GGA-PBEsol predicts that KAgBr2 in P-3m1 has a formation energy of -1.1 eV per atom. GGA-PBE predicts that the (010) surface of HfO4Ti in P21/m (t_film = 5.5 Å) has a mean distance to the nearest neighbour of 1.868 Å, a distance between the film's outermost nuclei of 4.859 Å and a shortest distance between two atoms of 1.792 Å. GGA-PBEsol predicts that the (11-20) surface of HfTiSi2 in R-3m (3.8 Å film) has a surface energy of 2.2 J/m². GGA-PBEsol predicts that C2Hf3N in Immm has a density of states within about 0.4 eV of the Fermi level of 0.180 states/eV per atom, a highest zone-centre vibration of the computed cell of 652.0 cm⁻¹, a Drude plasma energy (mean over directions) of 5.744 eV, a resistivity times mean free path, ρλ (mean over directions) of 13.54 10⁻¹⁶ Ω m² and an energy of mixing from HfN and HfC in the Fm-3m structure of -62.05 meV/atom.